LiO (P42/mmc, tetragonal) | LDA | density of states within about 0.2 eV of the Fermi level: 0.437 states/eV per atom
Pb3Ge5 (Amm2, orthorhombic), at the lattice parameters of Sn3Ge5 | PBEsol+SOC | density of states within about 0.2 eV of the Fermi level: 0.135 states/eV per atom
GaV2C (P63/mmc, hexagonal) | r²SCAN | density of states within about 0.2 eV of the Fermi level: 0.564 states/eV per atom
Fe2GaV (P4/mmm, tetragonal) | LDA | density of states within about 0.2 eV of the Fermi level: 0.288 states/eV per atom | mean Fermi velocity: 2.230 10⁵ m/s
Sn2CuAu2Co (Immm, orthorhombic), ε = +1.5% along [100], all other strain components zero | AM05 (remark: not the ground state) | density of states within about 0.2 eV of the Fermi level: 0.675 states/eV per atom | spin polarisation near the Fermi level: -36.95 % | largest spin moment on one atom: 0.922 μB
Pt3Ir5 (P4/mmm, tetragonal), at the lattice parameters of Ir5Rh3 | HSE | density of states within about 0.2 eV of the Fermi level: 0.911 states/eV per atom
Sc2AsTe (R-3m) | HSE | density of states within about 0.2 eV of the Fermi level: 0.371 states/eV per atom | mean Fermi velocity: 5.821 10⁵ m/s
ZrAuAg2 (I-4m2) | r²SCAN | density of states within about 0.2 eV of the Fermi level: 0.628 states/eV per atom | mean Fermi velocity: 4.359 10⁵ m/s | Drude plasma energy (mean over directions): 4.496 eV | Drude plasma energy (in the basal plane): 4.810 eV | Drude plasma energy (along c): 3.791 eV | resistivity times mean free path, ρλ (mean over directions): 12.29 10⁻¹⁶ Ω m²
CuRuMo2 (Cmmm, orthorhombic), at the lattice parameters of Ta2RuCu | GGA-PBEsol | density of states within about 0.2 eV of the Fermi level: 0.874 states/eV per atom | mean Fermi velocity: 3.653 10⁵ m/s | Drude plasma energy (mean over directions): 5.427 eV | resistivity times mean free path, ρλ (mean over directions): 7.989 10⁻¹⁶ Ω m²
ZnIrLa (P-6m2, hexagonal) | LDA | density of states within about 0.2 eV of the Fermi level: 0.450 states/eV per atom | mean Fermi velocity: 4.244 10⁵ m/s
Al4NiPt2Rh (Cmmm, orthorhombic) | HSE | density of states within about 0.2 eV of the Fermi level: 0.309 states/eV per atom
CoHfP (P-62m, hexagonal), at the lattice parameters of NbCoP | SOGGA | density of states within about 0.2 eV of the Fermi level: 0.567 states/eV per atom
Mn2Ni3Co (P2/m, monoclinic) | vdW-DF (remark: not the ground state) | density of states within about 0.2 eV of the Fermi level: 1.211 states/eV per atom | spin polarisation near the Fermi level: 22.69 % | largest spin moment on one atom: 2.466 μB
Y2GeSi2 (Immm, orthorhombic) | vdW-DF3-opt1 | density of states within about 0.2 eV of the Fermi level: 0.301 states/eV per atom
Sr2BiF2 (I4/mmm) | GGA-PBEsol | density of states within about 0.2 eV of the Fermi level: 0.147 states/eV per atom
W2VNb (F-43m, cubic) | HSE | density of states within about 0.2 eV of the Fermi level: 0.719 states/eV per atom | mean Fermi velocity: 6.501 10⁵ m/s
cubic Al3Ti, [110]–[001] shear strain: +3% | HSE | density of states within about 0.2 eV of the Fermi level: 0.495 states/eV per atom | mean Fermi velocity: 5.746 10⁵ m/s | energy relative to the unstrained cell: 3.297 meV/atom | shear stress: 2.424 GPa
HfFe4Si3 (P4/mmm, tetragonal) | optB88-vdW (remark: doubtful: the average over energy may be far from the value at the Fermi level itself, and can even change the other way) | density of states within about 0.2 eV of the Fermi level: 0.390 states/eV per atom
Sc3ZrCu2 (P4/mmm), -1.2% biaxial strain in the (001) plane | HSE | density of states within about 0.2 eV of the Fermi level: 0.752 states/eV per atom | energy relative to the unstrained cell: 2.561 meV/atom | mean in-plane stress, positive in tension: -1.806 GPa
TiC (P6/mmm, hexagonal), at the lattice parameters of TiO | v2-sregTM | density of states within about 0.2 eV of the Fermi level: 0.664 states/eV per atom
Ta2TiNi (P4mm) | GGA-PBEsol | density of states within about 0.2 eV of the Fermi level: 0.830 states/eV per atom | mean Fermi velocity: 2.138 10⁵ m/s | elastic constant C11: 299.7 GPa | elastic constant C12: 105.0 GPa | elastic constant C13: 169.7 GPa | elastic constant C33: 251.6 GPa
Ru3Nb2La (P4/mmm, tetragonal), +1.6% biaxial strain parallel to (100) | GGA-PBEsol | density of states within about 0.2 eV of the Fermi level: 0.700 states/eV per atom | energy relative to the unstrained cell: 9.443 meV/atom | mean in-plane stress, positive in tension: 5.243 GPa
VNb3TaN5 (P3m1, trigonal) | r²SCAN | density of states within about 0.2 eV of the Fermi level: 0.083 states/eV per atom
BiScS2 (C2/c, monoclinic), uniaxial strain ∥ [010]: -2.4% | GGA-PBEsol | density of states within about 0.2 eV of the Fermi level: 0.132 states/eV per atom | uniaxial stress, positive in tension: -1.761 GPa
ordered Ge0.1Sn0.9 (R3m, rhombohedral), +3% biaxial strain parallel to (0001) | mBEEF | density of states within about 0.2 eV of the Fermi level: 0.089 states/eV per atom
TiSc2N3 (P-3m1, trigonal), at the lattice parameters of Sc2HfN3 | HISS | density of states within about 0.2 eV of the Fermi level: 0.188 states/eV per atom
Au2Ta (I4/mmm, tetragonal), at the lattice parameters of HfAu2 | HSE | density of states within about 0.2 eV of the Fermi level: 0.612 states/eV per atom | mean Fermi velocity: 4.456 10⁵ m/s
AgSrO2 (P4/mmm, tetragonal) | LDA | density of states within about 0.2 eV of the Fermi level: 0.150 states/eV per atom | mean Fermi velocity: 8.411 10⁵ m/s
ordered Si0.5Sn0.5 (R-3m, rhombohedral), uniaxial strain ∥ [0001]: -0.5% | LAK | density of states within about 0.2 eV of the Fermi level: 0.146 states/eV per atom
V5Si (Cmmm, orthorhombic) | optB86b-vdW | density of states within about 0.2 eV of the Fermi level: 0.999 states/eV per atom
CrWSi2C4 (P3m1, trigonal) | PBEsol+SOC | density of states within about 0.2 eV of the Fermi level: 0.390 states/eV per atom | largest spin moment on one atom: 1.721 μB | largest orbital moment on one atom, in size: 0.018 μB
Al2In2N3Sb (Pmm2, orthorhombic) | AM05 | density of states within about 0.2 eV of the Fermi level: 0.189 states/eV per atom